Simulation summary

amorphous InGaZnO4 (cooled at 3 K/ps), Ga atom (neighbours O at 1.88, 1.91, 2.06 and 2.08 Å; H at 1.60 Å; nearest metal Ga at 3.05 Å; 1.58 Å from the defect) at an O vacancy holding two H (charge 0; as two H on metals; the missing O was bonded to 3 Ga; nearest metals Ga at 1.6 Å, Ga at 2.1 Å, Ga at 2.8 Å, Ga at 2.9 Å and Zn at 3.3 Å) / LAK on r²SCAN geometries (remark: such values missed their lab check; a learned potential made the glass; includes a lasting rearrangement of the glass) / quadrupole coupling C_Q of ⁷¹Ga -25.4 MHz / field-gradient asymmetry η 0.30